First-principles data

K2AuLiTe2 [No. 12] was studied in PET-OMat-S (machine-learned potential) (remark: without LO-TO splitting), where its top zone-centre optical mode equals 471 1/cm.
LaInTeSe [No. 160] was studied in SevenNet-0 (machine-learned potential) (remark: without LO-TO splitting), where its top zone-centre optical mode equals 132 1/cm.
Ni4Ru5Cu [No. 123] was studied in MACE-MPA-0 (machine-learned potential) (remark: without LO-TO splitting), where its top zone-centre optical mode equals 220 1/cm.
Within PET-OMat-S (machine-learned potential), AuNi8CuSn2 [No. 156] (remark: without LO-TO splitting) is found to have a top zone-centre optical mode of 230 1/cm.
LaDyNi4Ga2 [No. 187] was studied in PET-OMat-S (machine-learned potential) (remark: without LO-TO splitting), where its top zone-centre optical mode equals 239 1/cm.
TaMo2N3 [No. 155] was studied in hybrid DFT (HSE06) (remark: without LO-TO splitting), where its top zone-centre optical mode equals 570 1/cm.
Within PET-OMat-S (machine-learned potential), MnZn3S2Te2 [R-3m] (remark: without LO-TO splitting) is found to have a top zone-centre optical mode of 233 1/cm.
InAl5SbAs5 [No. 156] was studied in SevenNet-0 (machine-learned potential) (remark: without LO-TO splitting), where its top zone-centre optical mode equals 323 1/cm.
Within MACE-MPA-0 (machine-learned potential), Fe3Pb2 [No. 166] (remark: without LO-TO splitting) is found to have a top zone-centre optical mode of 208 1/cm.
Ta2Ni5Pd5 [No. 47] was studied in PET-OMat-S (machine-learned potential) (remark: without LO-TO splitting), where its top zone-centre optical mode equals 227 1/cm.
HgTa2O6 [No. 136] was studied in BEEF-vdW (remark: without LO-TO splitting), where its top zone-centre optical mode equals 861 1/cm.
LiMgSc8Au2Zn4 [No. 10] was studied in PET-OMat-S (machine-learned potential) (remark: without LO-TO splitting), where its top zone-centre optical mode equals 354 1/cm.